First-principles data

crystal	symmetry	system	functional	remark	result
BaIrF6	R-3m	+1.5% biaxial strain in the (11-20) plane, other dimensions held	r2SCAN	-	average nearest-neighbor distance 2.053 Å; minimum first-shell distance around Ba 2.813 Å; first-shell Ba bond distance (max.) 2.921 Å
BaSe2	C2/m, #12	-	PBEsol	doubtful: the k-mesh, or the interpolation on it, may be too coarse	average nearest-neighbor distance 2.820 Å